Computed values

solid Fe(C7H6N)(C5H5) (C7H6N has SMILES N#CC[c-]1cccc1), P21/c phase, molecular solid, 4 formula units in each primitive cell | rev-vdW-DF2 (remark: this method missed its lab check on differences between like compounds) | ZPE correction to the sublimation energy: -3.5 kJ/mol